Computed values

Calculations on the reaction SiH4* + F* → SiH3* + HF* on Mo(110) with RPBE//rev-vdW-DF2 (remark: not checked against measurements) yield a reaction energy (each species adsorbed separately) of 1.10 eV. With optB88-vdW//r2SCAN+rVV10, we obtain for the reaction HfCp2Cl2 → C10H9Cl2Hf* + H* (by C-H scission; HfCp2Cl2 = dichlorobis(cyclopentadienyl)hafnium) at a full inhibitor layer of acetylacetone (enol) (bound by Hacac → C5H7O2* + ½ H2; 2.5 per nm²) on clean Ru(0001) surface (1.57 nm² cell) (remark: not checked against measurements; the inhibitors move aside, over an unknown barrier) a reaction energy (from the separated reactants to the adsorbed products) of 0.13 eV. Calculations on the loss of one H atom from adsorbed CH2NH to the Ir(111) surface, leaving CH2N* and H* with RPBE//rev-vdW-DF2 (remark: not checked against measurements) yield a reaction energy (each species adsorbed separately) of 0.05 eV. With r²SCAN, we obtain for Pbca-phase ZrO2:Mo (Mo on 6.25% of cation sites) with compensating cation vacancies on 3.12% of cation sites (stress-free, one quasi-random Zr29Mo2O64 cell) (remark: not checked against measurements) a shortest edge of the pseudocubic cell of 5.025 Å, a middle edge of the pseudocubic cell of 5.090 Å and a longest edge of the pseudocubic cell of 5.256 Å. Calculations on an O atom (bonded to 1 In, 1 Ga and 2 Zn; to 1 In, 1 Ga and 1 Zn without the defect; 3.15 Å from the defect) at an O vacancy (charge 0; the missing O was bonded to 2 In, 1 Ga and 1 Zn; nearest metals Zn at 1.5 Å, In at 1.9 Å, Ga at 2.5 Å, In at 2.6 Å and Zn at 3.1 Å) in amorphous In-Ga-Zn oxide (In:Ga:Zn = 2:1:2) with r²SCAN (remark: such values missed their lab check; a learned potential made the glass) yield a quadrupole coupling C_Q of ¹⁷O of 3.34 MHz and a field-gradient asymmetry η of 0.88. With r2SCAN ΔSCF on r2SCAN+rVV10 geometries, we obtain for a Cl atom (in C3H7ClSi; bonded to Si; accepting an H bond from O) of the adsorbed product of the step O-H* + O-Si(nPr)Cl2* → (O)2Si(nPr)Cl* + HCl (earlier: Si(nPr)Cl3 binds at O-H and loses Cl as HCl) on amorphous SiO2 surface at a coverage of 4.1 OH per nm² (coverage 0.69 per nm²) (remark: its lab check passed, but had no case like this; one small patch, and a learned potential made the glass; the surface is metastable, as it has a lower form; the product may have lower forms) a core-level Cl 2p3/2 binding energy (from the vacuum level of the adsorbate-free surface, calibrated to one measured line) of 206.01 eV. With rev-vdW-DF2//r2SCAN+rVV10, we obtain for the reaction F* + HfCl4 → Cl* + HfFCl3 on TiN(111) capped with a complete F layer in place of the next N layer (0.93 nm² cell) (remark: r2SCAN+rVV10 missed its lab check on barriers) an activation barrier (from the adsorbed state) of 1.14 eV and a transition-state energy (relative to the separated reactants) of 0.80 eV. Calculations on an O atom (bonded to 2 In and 1 Ga; 1.74 Å from the defect) at an O vacancy holding two H (charge +2; as one H on metal and a hydroxyl; the missing O was bonded to 3 In; nearest metals In at 2.0 Å, In at 2.2 Å, In at 2.2 Å, Ga at 3.0 Å and Zn at 3.1 Å) in amorphous In-Ga-Zn-O (In:Ga:Zn = 4:2:3) with HSE06 on r2SCAN geometries (remark: such values missed their lab check; a learned potential made the glass) yield a quadrupole coupling C_Q of ¹⁷O of 4.28 MHz. Calculations on rutile-phase TiO2 with 1 substitutional Zr on the Ti sublattice per 8-formula-unit supercell ((110) film clamped to the lattice of RuO2, space group P1) with HSE06 on r2SCAN+rVV10 geometries (remark: not checked against measurements; functionals give different space groups; for one orientation of the dopants) yield a calculated band gap of 3.56 eV. With r2SCAN+rVV10, we obtain for (cyclopentadienyl)tris(dimethylamido)hafnium adsorbed on a full inhibitor layer of acetic acid (bound by AcOH → C2H3O2* + ½ H2; 7.4 per nm²) on clean W(110) surface (1.48 nm² cell) (remark: not checked against measurements) a molecular adsorption energy (negative if bound) of -0.61 eV. With PBE0-D3(BJ)//ωB97X-D3(BJ), we obtain for the reactant complex of the gas-phase reaction Mo(MeCp)(CO)2(NO) + C6H5OH → Mo(OC6H5)(CO)2(NO) + MeCpH (singlet; second reactant: a molecular model of a phenolic hydroxyl; surface modeled: an oxidised carbon mask, or a resist; MeCpH: 1-methylcyclopentadiene) (remark: not checked against measurements) an enthalpy at 298 K relative to the separated reactants of -35.1 kJ/mol. Calculations on layered hexagonal (held flat) GaN with La on 33.3% of the cation sites (clamped to the wurtzite phase's (0001) plane at +2% biaxial strain, one quasi-random Ga32La16N48 cell) with r²SCAN (remark: not checked against measurements) yield an energy relative to the wurtzite film of 275.9 meV per formula unit. With HSE06 ΔSCF, we obtain for an O atom (bonded to 3 Ga at 1.83 to 1.93 Å; 6.1 Å into the amorphous InGa3Zn2O8 from the interface) in a stack of non-crystalline Al2O3 layer over a non-crystalline InGa3Zn2O8 underlayer (remark: atoms' shifts narrowly missed their lab check; one small model of the interface) a core-level O 1s binding-energy shift (relative to the mean line inside the amorphous InGa3Zn2O8) of 0.52 eV. Calculations on a Si-on-Zr antisite defect (Si_Zr) in ZrSi (zirconium monosilicide) (Cmcm, No. 63) with r2SCAN + dilute-defect thermodynamics (remark: not checked against measurements) yield an effective (Arrhenius) formation energy at 300 °C (stoichiometric crystal) of 3.29 eV, an effective (Arrhenius) formation energy at 300 °C (0.2 at.% excess Si) of 0.00 eV and an effective (Arrhenius) formation energy at 300 °C (0.2 at.% excess Zr) of 7.83 eV. Calculations on the isolated neutral B–In diatomic system (lowest electronic state found, head-on collision, by centre-of-mass energy) with scalar-relativistic PBE0 (remark: not checked against measurements) yield a distance of closest approach (at 1000 eV) of 0.3953 Å and a distance of closest approach (at 3000 eV) of 0.2509 Å. With HSE06-D3(BJ)//r2SCAN+rVV10, we obtain for the etch step (*Si)GeBr3 + HF(g) → *SiH + GeBr3F(g) (HF breaking the last Ge-Si back bond) on Si(111), with one H on each top Si atom (1.15 nm² cell) (remark: r2SCAN+rVV10 missed its lab check on barriers; a lower path may exist) an activation barrier (from the adsorbed state) of 2.59 eV, a transition-state energy (relative to the separated reactants) of 2.36 eV and a reverse barrier (from the adsorbed products) of 2.06 eV. Calculations on the reaction GaCl3(CO)* + CO(g) → GaCl3(CO)2* at a top Ga atom (originally bonded to 3 O) on clean (010)-oriented β-Ga2O3 slab (1.37 nm² cell) with HSE06-D3(BJ)//r2SCAN+rVV10 (remark: not checked against measurements; a state may be metastable; the surface is metastable, as it has a lower form) yield a reaction energy of the ligand's uptake of -0.46 eV. Calculations on Si-alloyed polar Pca2₁ HfO2 with Si on 6.25% of cation sites ((001) film at -1% biaxial strain, one quasi-random Hf30Si2O64 cell, lowest unconstrained path found for polarization reversal in 32 formula units) with HSE06 on r2SCAN+rVV10 geometries yield a calculated band gap (at the transition state) of 6.17 eV. With transition-state theory on ωB97M-V//PBE0-D3(BJ), we obtain for the gas-phase reaction AlH2(SH) → AlH + H2S (remark: not checked against measurements) a log10 of the high-pressure rate constant in s⁻¹ (200 °C) of -17.9, a log10 of the high-pressure rate constant in s⁻¹ (300 °C) of -12.4 and a log10 of the high-pressure rate constant in s⁻¹ (400 °C) of -8.5. With RPBE, we obtain for Si dangling bond back-bonded to two Si and one O near the interface of the HfO2/SiO2/Si(001) stack (0.6 Å into the Si from interface 1, the upper (001) face of Si against SiO2, total charge 0, reaction: Si• + H2 → Si-H + H) (remark: one path at one site in one model; the released atom ends up bonded, not free; the same calculation in HSE06 missed its lab check) a forward barrier of 1.18 eV, a reverse barrier of 0.58 eV and a reaction energy (final less initial state) of 0.60 eV. With LC-ωPBE-D3(BJ)/SMD//B3LYP-D4, we obtain for the oxidative attack of peracetic acid on the Ge–Si bond of GeF3–SiH3 (a cluster mimicking SiGe) in aqueous medium (3 further explicit waters, etchant at 1 mol/L, multistep oxidation) (remark: this method missed its lab check) a Gibbs energy of the reactant complex relative to the separated reactants (25 °C) of 23.2 kJ/mol, a Gibbs energy of the first transition state relative to the separated reactants (Si-O forms, Ge-Si breaks and H transfer, 25 °C) of 33.1 kJ/mol, a Gibbs energy of the intermediate relative to the separated reactants (with the bond broken and nothing in its place, 25 °C) of -30.1 kJ/mol, a Gibbs energy of the second transition state relative to the separated reactants (2 Ge-O bonds form, O-O breaks and 2 H transfers, 25 °C) of 57.3 kJ/mol and a Gibbs energy of the product complex relative to the separated reactants (25 °C) of -455.7 kJ/mol. Calculations on an In atom (bonded to 5 O at 2.02 to 2.60 Å) in In2O3 (amorphous) (defect-free, quenched sample 1) with LAK on r2SCAN geometries (remark: such values missed their lab check, which had only other elements; a learned potential made the glass; the sign means little, as η is near 1) yield a quadrupole coupling C_Q of ¹¹⁵In of -313 MHz. Calculations on the transition state of the gas-phase reaction RuO4 + Si(OH)(OSiH3)3 → RuO3(OSi(OSiH3)3)(OH) (singlet path; second reactant: a molecular model of a lone silanol; surface modeled: silica) with ωB97X-D3(BJ) yield a magnitude of the imaginary frequency of 953 cm-1 and a total Hirshfeld charge on the first reactant's atoms of 0.19 e. Calculations on the reactant complex of the gas-phase ligand exchange RuOF4 + AlCl3 → RuOClF3 + AlCl2F (singlet) with ωB97X-D3(BJ) yield a Ru-F distance (bond that the reaction breaks) of 1.96 Å, a Ru-F Mayer bond order (bond that the reaction breaks) of 0.49, a Al-Cl distance (bond that the reaction breaks) of 2.11 Å, a Al-Cl Mayer bond order (bond that the reaction breaks) of 1.12, a Ru-Cl distance (bond that the reaction forms) of 3.53 Å and a Ru-Cl Mayer bond order (bond that the reaction forms) of 0.07. Calculations on CH2CO adsorbed on Co(0001) with detailed balance with unit sticking on r2SCAN+rVV10//rev-vdW-DF2 (remark: the same calculation in rev-vdW-DF2 missed its lab check on binding energies) yield a log10 of the desorption rate constant in s⁻¹ (200 °C) of 2.4, a log10 of the desorption rate constant in s⁻¹ (300 °C) of 5.0 and a log10 of the desorption rate constant in s⁻¹ (400 °C) of 6.8. With ωB97M-V//ωB97X-D3(BJ), we obtain for the gas-phase dissociation NEtMe2⁺ → CH2NMe2 + CH3⁺ (parent molecule: ethyldimethylamine) (remark: not checked against measurements) a dissociation energy at 0 K of 5.53 eV. Calculations on splitting of CHCHO* into co-products HCO* and CH* on the (111) face of nickel with rev-vdW-DF2 (remark: not checked against measurements) yield a reaction energy (each species adsorbed separately) of 0.09 eV. Calculations on a freestanding 0.59-nm-diameter nanowire oriented along the [111] direction of Al (aluminium) (Fm-3m, No. 225) (12 atoms per repeat, 300 K, current along the wire) with r²SCAN (remark: not checked against measurements; partly reconstructed from the ideal cut) yield a ballistic conductance (Fermi level shifted by -0.2 eV) of 0.783 G₀, a ballistic conductance (Fermi level shifted by -0.1 eV) of 0.0377 G₀, a ballistic conductance (Fermi level shifted by +0.1 eV) of 0.0677 G₀ and a ballistic conductance (Fermi level shifted by +0.2 eV) of 1.31 G₀. Calculations on polar orthorhombic ZrO2 (space group Pca2_1) with 3.12% of the cations replaced by Y and 3.12% by Nb (stress-free, one quasi-random Zr30YNbO64 cell, uniform polarization reversal with oxygen crossing the cation planes, through Pbcm) with r2SCAN+rVV10 (remark: not checked against measurements) yield a switching barrier of 128.0 meV per formula unit, an energy of the reversed state relative to the start, with the dopants left in place of 0.2 meV per formula unit and a spontaneous polarization (half the charge switched along c) of 66.7 μC/cm². Calculations on the gas-phase reaction Ga(NMe2)3 + NH3 → Ga(NH2)(NMe2)2 + HNMe2 with transition-state theory on ωB97M(2)//PBE0-D3(BJ) (remark: not checked against measurements; the barrier from the reactants' complex may be much higher) yield a log10 of the rate per molecule in s⁻¹ under 100 Pa of the co-reactant (200 °C) of 1.9, a log10 of the rate per molecule in s⁻¹ under 100 Pa of the co-reactant (300 °C) of 2.1 and a log10 of the rate per molecule in s⁻¹ under 100 Pa of the co-reactant (400 °C) of 2.2. Calculations on an O atom (bonded to 3 In and 1 Zn; 3.19 Å from the defect) at an O vacancy holding one H (charge +1; as H on metal; the missing O was bonded to 3 In and 1 Zn; nearest metals Zn at 1.6 Å, In at 2.1 Å, In at 2.6 Å, Zn at 3.0 Å and In at 3.0 Å) in amorphous In-Ga-Zn-O (In:Ga:Zn = 5:1:3) with HSE06 on r2SCAN geometries (remark: such values missed their lab check; a learned potential made the glass) yield a quadrupole coupling C_Q of ¹⁷O of 1.92 MHz. With PBEsol, we obtain for diffusion of interstitial B in ordered Hf0.5Zr0.5O2 (Pc, No. 7) (an ordered alloy, path: the lowest for long-range travel along one line, charge +3) (remark: a rival form or path lies close; not checked against measurements) a lowest principal value of the saddle's elastic dipole less the ground state's orientation average (positive if it expands the crystal) of -7.5 eV, a middle principal value of the saddle's elastic dipole less the ground state's orientation average (positive if it expands the crystal) of -0.8 eV and a highest principal value of the saddle's elastic dipole less the ground state's orientation average (positive if it expands the crystal) of 6.0 eV.